Task: estimate the RPBE//rev-vdW-DF2 result for CH2(ads) on Rh(111) with an initial EtCp coverage of 1.9 per nm² (cell cross-section 1.57 nm^2) (remark: the same calculation in rev-vdW-DF2 missed its lab check on clean surfaces).
Answer: energy of formation from CH4(g) and H2(g) 1.06 eV

Q: What does optB88-vdW//rev-vdW-DF2 give for COOH adsorbed on Ir(111) precovered with 1.2 (EtCp) per nm² (1.61 nm² cell) (remark: the same calculation in rev-vdW-DF2 missed its lab check on clean surfaces)?
A: The ΔEf (vs. H2O(g), CH4(g), H2(g)) is 0.86 eV.

Task: estimate the optB88-vdW//rev-vdW-DF2 result for CHOH adsorbed on Mo(321) precovered with 7.2 Cl per nm² (1.11 nm² cell) (remark: the same calculation in rev-vdW-DF2 missed its lab check on clean surfaces).
Answer: ΔEf (vs. CH4(g), H2O(g), H2(g)) 1.29 eV and shift in adsorption energy vs. the clean surface (positive if weaker) 0.36 eV

Task: estimate the rev-vdW-DF2 result for Al(N(CH3)3) adsorbed on Al/Cu-terminated θ-CuAl2(101) (remark: this method missed its lab check).
Answer: ΔEf [Al(s), CH4(g), NH3(g), H2(g) reference] 1.49 eV